[PBEsol+DMFT] WCrIr6 [P4/mmm]: theoretical E_g = 0.00 eV
[HSE06] Ag2Cu2AlInGa2Se4Te4 [C2], (100) biaxial strain, ε = +1%: theoretical E_g = 1.18 eV
[HSE06] WMo2S2Se2Te2 [P3m1], P3m1 order with 8% unlike pairs: theoretical E_g = 0.00 eV
[LDA] Li2Au2SeS [C2/m], (010) biaxial strain, ε = +1%: theoretical E_g = 1.64 eV